DFT results

| formula | space group | system | theory | result | experiment |
|---|---|---|---|---|---|
| MnF₂ | I4₁/amd | - | r2SCAN+U | largest atomic moment 4.25 μB; magnetisation 0.00 T; lead of parallel spins over the best other order -13 meV per magnetic atom | MnF2 (rutile, P42/mnm): ordered moment 5 μB (for Mn) |
| Ga₂₃Ge₂As₁₂P₁₁ | P3m1 | treated as non-magnetic | HSE | theoretical band gap 1.01 eV | - |